Calculated properties

crystal & space group & case & functional & remark & result \\
\hline
RuB2 & Pmmn & - & RPBE//rev-vdW-DF2 & not checked against measurements; has imaginary modes & formation energy -0.29 eV atom⁻¹ \\
amorphous In-Ga-O with In:Ga = 1:1 & - & O atom (bonded to 3 In and 1 Ga; 3.30 Å from the defect) at an O vacancy holding one H (charge +1; as H on metal; the missing O was bonded to 1 In and 2 Ga; nearest metals Ga at 1.8 Å, Ga at 2.2 Å, In at 2.5 Å, Ga at 2.8 Å and In at 3.6 Å) & DFT (r2SCAN) & such values missed their lab check; a learned potential made the glass & C_Q(¹⁷O) 3.22 MHz; asymmetry parameter η of the electric field gradient tensor 0.69 \\
clean molybdenum (110) surface & - & MoOCl4 adsorbed on a full inhibitor layer of 3-hexyne (bound by hexyne → C6H9* + ½ H2; 3.3 per nm²), 1.54 nm² cell & r2SCAN+rVV10 & not checked against measurements; the adsorbed precursor is ionized, so this holds only at about one per cell & adsorption energy for molecular (undissociated) adsorption, negative if favourable -1.95 eV \\
clean α-Al$_{2}$O$_{3}$(0001) surface & - & ordered monolayer of the thiol C6H6S (R-SH → RS* + H*, R = phenyl, H* on a surface anion), 2.56 molecules per nm², 1 per cell & r2SCAN+rVV10 on rev-vdW-DF2 geometries & not checked against measurements & reaction energy per molecule relative to the uncoated surface and gas-phase molecules (negative = favorable) -2.34 eV \\
unsupported 5-cation-layer (111) slab cleaved from ferroelectric o-ZrO$_{2}$ (Pca21) & - & polar axis c, with 1 × (OH⁻ added on the positive face and H⁺ added on the negative face) per 46 Å² cell & r2SCAN+rVV10 & not checked against measurements & avg. cation Bader charge, cation layer no. 1 from positive polar face 2.65 e; avg. cation Bader charge, cation layer no. 2 from positive polar face 2.68 e; avg. cation Bader charge, cation layer no. 3 from positive polar face 2.68 e; avg. cation Bader charge, cation layer no. 4 from positive polar face 2.68 e; avg. cation Bader charge, cation layer no. 5 from positive polar face 2.65 e \\
hexagonal wurtzite Al$_{0.67}$Sc$_{0.33}$N having Mg on 12.5% of its cation sites and compensating vacancies on 4.17% of its N sites & - & stress-free, one quasi-random Al26Sc16Mg6N46 cell, uniform polarization reversal through the layered hexagonal structure & HSE06 on r2SCAN+rVV10 geometries & not checked against measurements; probably an upper bound & polarisation switching barrier 24.0 meV per formula unit \\
Ca and Zr co-doped wurtzite AlN (8.33% and 8.33% of cation sites, respectively) & - & (0001) film at +2% biaxial strain, one quasi-random Al40Ca4Zr4N48 cell, single domain & DFT-PBEsol & not checked against measurements & C11 285 GPa; C12 117 GPa; C13 111 GPa; C33 217 GPa; C44 101 GPa \\
HfO2 & Pca21 & vacancy of O, in its lowest form at each charge & DFT (r2SCAN) & not checked against measurements & relaxation volume in charge state +1 with the Fermi level at the valence band maximum -0.9 Å³; relaxation volume for q = +1, E$_{F}$ at the CBM 0.9 Å³ \\
solid Sn4(C5H2F6O4)2 (C5H2F6O4 has SMILES [O-]C([O-])(CC([O-])([O-])C(F)(F)F)C(F)(F)F) & - & molecular crystal, space group I41/a, 2 formula units per primitive cell & rev-vdW-DF2 & this method missed its lab check on differences between like compounds; this functional's sublimation energies depend on the pseudopotentials & static-lattice sublimation energy 131.8 kJ mol⁻¹; sublimation enthalpy at 298 K, estimated as the static lattice energy magnitude minus 2RT 126.9 kJ mol⁻¹; energy cost of breaking up the lattice into free molecules without geometry relaxation 138.1 kJ mol⁻¹; energy change upon gas-phase geometry optimization of a molecule extracted from the crystal -6.3 kJ mol⁻¹ \\
gas-phase dissociation Zn(NEt2) → Zn + NEt2 & - & - & PBE0-D3(BJ)//ωB97X-D3(BJ) & not checked against measurements & bond dissociation energy D_0 0.42 eV \\
organosilicate glass (SiCOH) with 25% of its bridges as Si-CH$_{2}$-Si (Si$_{32}$C$_{16}$O$_{48}$H$_{32}$ model) & - & reaction Si-O + HCl → Si-Cl + H-O of one molecule with one Si-O bond, at one 1.63 Å bond picked for a low transition state, with the attacked Si bonded to 3 O and 1 C, and the leaving O to 2 Si at an angle of 130° to the bond, in the product & r2SCAN+rVV10 & the glass is a bond-switching model; the attacked bond doesn't fully break & Bader charge on the attacked Si atom 3.07 e; Bader charge on the leaving O atom -1.53 e; net atomic charge of the molecule's Cl from Bader analysis -0.76 e; partial charge (Bader) on the transferred H 0.67 e \\
gas-phase reaction HfCl3(OPh) → HfCl3 + OPh & - & - & PBE0-D3(BJ) & not checked against measurements & bond dissociation energy at 298 K (as an enthalpy) 425.7 kJ mol⁻¹; reaction entropy at 298 K and 1 bar 161 J/(mol K) \\